amorphous InZnO_x (In/Zn = 1/1), O atom (bonded to 3 In and 1 Zn; 3.32 Å from the defect) at an O vacancy holding one H (charge +1; as H on metal; the missing O was bonded to 1 In and 3 Zn; nearest metals Zn at 1.9 Å, Zn at 2.0 Å, Zn at 2.2 Å, In at 2.4 Å and Zn at 3.0 Å); HSE06 on r²SCAN geometries (remark: such values missed their lab check; a learned potential made the glass); electric quadrupole coupling constant C_Q of the O-17 nucleus -2.10 MHz
amorphous GaZnO_x (Ga/Zn = 1/2), O atom (bonded to 2 Ga and 2 Zn at 1.87 to 2.17 Å), sample 2, generated by quenching, no defect introduced; r2SCAN (remark: such values missed their lab check; a learned potential made the glass); electric quadrupole coupling constant C_Q of the O-17 nucleus -2.60 MHz; quadrupolar asymmetry parameter η$_Q$ 0.74
amorphous oxide with a metal composition of In:Ga:Zn = 5:1:3, O atom (bonded to 2 In and 2 Zn; to 1 In and 2 Zn without the defect; 3.98 Å from the defect) at interstitial H (charge +1; as a hydroxyl; nearest metals In at 2.5 Å, In at 2.6 Å, In at 2.7 Å, In at 2.7 Å and In at 3.0 Å); HSE06 on r²SCAN geometries (remark: such values missed their lab check; a learned potential made the glass); electric quadrupole coupling constant C_Q of the O-17 nucleus -4.36 MHz
amorphous InGaZnO4 (cooled at 270 K/ps), O atom (bonded to 1 In and 2 Ga at 1.83 to 2.30 Å), defect-free, quenched sample 2; r²SCAN with semicore states (remark: such values missed their lab check; a learned potential made the glass); electric quadrupole coupling constant C_Q of the O-17 nucleus 5.90 MHz